Calculated properties

According to DFT (r2SCAN), polar orthorhombic (Pca21) ZrO2 with Ge on 12.5% of the cation sites, with the dopants filling adjacent cation planes in turn, normal to the polar phase's a axis (stress-free, Zr28Ge4O64 cell, uniform polarization reversal through the tetragonal structure) (remark: not checked against measurements) has a polarization switching barrier of 46.3 meV per formula unit, a ΔE between final and initial polarization states, E$_{final}$ − E$_{initial}$, with dopants kept on their original sites of 1.2 meV per formula unit and a P$_{s}$ along c (ΔP/2) of 35.0 μC/cm².
At the ωB97M-V//ωB97X-D3(BJ) level, Ni(CO)(PH$_{3}$) → Ni(PH$_{3}$) + CO (gas phase) (remark: not checked against measurements) shows a bond strength (BDE, 0 K) of 1.96 eV.
According to r²SCAN+rVV10, Cu_2 cluster on α-cristobalite SiO$_{2}$(101) functionalized with Cl at 4.9 per nm² (energetically best mounded or standing shape) has a minimum intra-cluster Cu-Cu bond length of 2.20 Å, a shortest bond length to surface Cl of 2.23 Å, a total Bader charge of the cluster of 0.01 e, a net spin magnetization of the cluster by Hirshfeld partitioning of 0.0 μ_B and a cluster–support adhesion energy, E$_{adh}$ (gas-phase cluster fixed in the adsorbed geometry as reference, positive for binding) of 0.66 eV.
At the LAK ΔSCF on r²SCAN geometries level, an O atom (of a hydroxyl; neighbours Ga at 1.93 Å (which has 5 O), In at 2.08 Å (6 O); H at 0.979 Å; 0.98 Å from the defect) at interstitial H (charge -1; as a hydroxyl; nearest metals Ga at 2.4 Å, In at 2.7 Å, In at 2.9 Å, Zn at 2.9 Å and In at 3.1 Å) in amorphous phase of In-Ga-Zn-O with 2:1:1 cation stoichiometry (remark: a learned potential made the glass; the structure isn't a minimum in HSE06; it may ionize in a larger cell; metals trap two of the electrons, and in HSE06 such forms are almost never as stable as charge +1; includes a lasting rearrangement of the glass; without the cell's charged background, about 0.2 eV higher per unit of positive charge) shows an E$_{B}$(O 1s) − ⟨E$_{B}$(O 1s, defect-free film)⟩ of 1.33 eV.
At the PW6B95-D3(BJ)//ωB97X-D3(BJ) level, the gas-phase ligand exchange Ti(CH3)Cl3 + BH3 → TiHCl3 + BH2CH3 (remark: not checked against measurements) shows a ΔH$_{rxn}$ at 298 K of 4.4 kJ/mol.
According to PBEsol + Landauer transport, N at the asymmetric 31° grain boundary (-5 -3 4)/(-3 2 1) in θ-CuAl2 (lowest arrangement found, 3.63 solute atoms per nm²) (remark: the same calculation in r2SCAN missed its lab check on pure metals' clean boundaries; the solute changed the boundary's structure) has a solute-induced increase in specific grain boundary resistance of 0.27 fΩ m², an area-normalized resistance of 1.20 fΩ m², a mean electron reflectivity seen from the (-5 -3 4) grain of 54.8 %, a mean electron reflectivity seen from the (-3 2 1) grain of 53.3 % and a Landauer conductance per unit area of 0.4499 ×10¹⁵ S/m².
According to scalar-relativistic CCSD(T), an isolated Ti⁰–Y⁰ atom pair (spin-polarized (unrestricted), lowest state found) (remark: less sure, as one determinant describes the pair poorly; unlike r2SCAN's) has a number of excess majority-spin electrons at a distance of 2 Å of 1 and a number of excess majority-spin electrons at a distance of 2.2 Å of 1.
According to DFT (PBEsol), Y-doped wurtzite Al$_{0.67}$Sc$_{0.33}$N with Y on 8.33% of cation sites ((0001) film, equibiaxial strain -2%, one SQS realization (Al$_{28}$Sc$_{16}$Y$_{4}$N$_{48}$), single polarization domain) (remark: the same calculation in r2SCAN+rVV10 missed its lab check) has a piezoelectric modulus d$_{33}$,f of a laterally clamped film along the surface normal of 9.90 pm/V.
At the transition-state theory on optB88-vdW//r²SCAN+rVV10 level, the reaction RuO4 → RuO3* + O* at a full inhibitor layer of 1,2,4-triazole (bound by triazole → C2H3N3*; 3.8 per nm²), less one molecule per cell, on bare (0001) face of ruthenium (cell footprint 1.57 nm², gas pressure set to 10 Pa) (remark: not checked against measurements; from a constrained structure, not a true saddle; with estimated vibrations) shows a base-10 logarithm of the reverse rate coefficient in s⁻¹ at 250 °C of 9.2 and a lg of the reactive collision probability at the surface at 250 °C of 0.0.
According to r²SCAN+rVV10, monoclinic (P21/c) Hf0.5Zr0.5O2 with Ga on 6.25% of the cation sites and compensating vacancies on 1.56% of the O sites (stress-free, one quasi-random Hf15Zr15Ga2O63 cell) (remark: not checked against measurements) has an energy relative to the polar o-phase (Pca2_1) of -33.6 meV per formula unit.
According to r²SCAN on HSE06 geometries, interstitial carbon (C$_{\mathrm{i}}$) in baddeleyite (ZrO$_{2}$) (charge +3, spin 1/2, about C1 symmetry, nucleus: O with 4 Zr at 2.12 to 2.27 Å, 3.02 Å from the atom with the most spin) (remark: this charge is never the stable one) has a C$_{Q}$(¹⁷O) of -0.77 MHz and a net unpaired spin inside the atomic Voronoi polyhedron of 0.019 electrons.
At the r²SCAN on r²SCAN+rVV10 geometries level, a C atom (bonded to O and Co, and to Cu of the surface; one of 2 alike) of intact adsorbed CoCp(CO)2 on adsorbate-free Cu (111) facet (surface concentration Γ = 1.14 nm⁻²) shows a ground-state partial charge on C from Bader analysis of 0.83 e, a QTAIM charge of C in the presence of the core hole, including the hole's charge of 0.15 e and an adsorbate's uptake of Bader electrons in response to core ionisation (overstates the charge transfer) of 1.05.